| Compound | System | Method | Remark | Arrhenius E$_{a}$ of the reaction from the adsorbed state at 250 °C [eV] | Decadic logarithm of the rate coefficient in s⁻¹ for reaction out of the adsorbed state at 250 °C | log10(k$_{rev}$/s⁻¹) at 250 °C | log10 of the gross forward rate per site in s⁻¹ at 250 °C, not corrected for the reverse reaction |
|---|---|---|---|---|---|---|---|
| a-HfO$_{2}$ with an OH site density of 6.7 sites/nm² | reaction HfCl4 → HfCl3* + Cl* at a full inhibitor layer of 1,2,4-triazole (bound by triazole + OH* → C2H2N3* + H2O; 4.2 per nm²), less one molecule per cell,, 1.19 nm² supercell, gas pressure 10 Pa | transition-state theory on rev-vdW-DF2//r2SCAN+rVV10 | not checked against measurements; an unconfirmed saddle; one patch of a glass that a learned potential made; with estimated vibrations | 1.15 | 1.7 | 2.8 | 0.0 |